{"formula": "C-type scandium sesquioxide", "case": "Al substituting for Sc paired with a missing Sc atom (AlSc–VSc), in its lowest form at each charge", "xc": "DD-r2SCAN", "remark": "not checked against measurements", "relaxation volume in charge state 0 [Å^3]": -4.9}
{"formula": "amorphous indium zinc oxide with an atomic In:Zn ratio of 5:1", "case": "In atom (bonded to 6 O; 2.44 Å from the defect) at interstitial H (charge +1; as a hydroxyl; nearest metals Zn at 2.3 Å, In at 2.4 Å, In at 2.4 Å, In at 2.6 Å and In at 3.7 Å)", "xc": "r2SCAN", "remark": "not checked against measurements; a learned potential made the glass; without the cell's charged background, about 0.2 eV higher per unit of positive charge; with the core hole its sign may differ", "In 1s binding energy shift in the initial-state approximation, relative to the In mean in the pristine film [eV]": -0.05, "ΔE_B(In 1s, initial state) with respect to the same site in the defect-free cell [eV]": 0.33}
{"formula": "Zn2SnO4 (P4122) doped to 3.1×10²¹ cm⁻³ with Ge on the Zn sublattice (12.5% of sites)", "case": "periodic array of neutral dopants, site beside 4 O, at the undoped r2SCAN lattice, site symmetry 2, no spin-orbit coupling", "xc": "r2SCAN", "remark": "not checked against measurements; another form is close in energy, and other methods may prefer it", "host-core-aligned shift of the valence band maximum (VBM) with doping [eV]": -0.029, "fraction of spectral weight preserved at the valence band edge [%]": 92, "germanium character of the valence band edge [%]": 0.2}
{"formula": "amorphous In-Ga-Zn oxide (In:Ga:Zn = 1:3:6)", "case": "Zn atom (bonded to 4 O at 1.93 to 2.04 Å), defect-free, quenched sample 6", "xc": "LAK on r2SCAN geometries", "remark": "such values missed their lab check; a learned potential made the glass", "electric quadrupole interaction constant C_Q(⁶⁷Zn) [MHz]": 17.8}